triclinic NaTiSi₂O₆, temp. 600 K; r²SCAN+U; lattice thermal conductivity along the a axis within a single 100 nm grain 4.3 W/mK; κ_L ∥ b (within one 100 nm grain) 2.4 W/mK; phonon thermal conductivity in the c direction inside one 100 nm grain 2.4 W/mK